Compound; Space group; Case; Functional; Mean separation of the defect's boron atom from 3 neighbouring carbon atoms [Å]
4H-silicon carbide; P6_3mc; pair made of Cl incorporated on the C sublattice and B incorporated on the Si sublattice, polytype 4H, total charge Q = +2, local symmetry Cs; HSE06 at r2SCAN's lattice; 1.643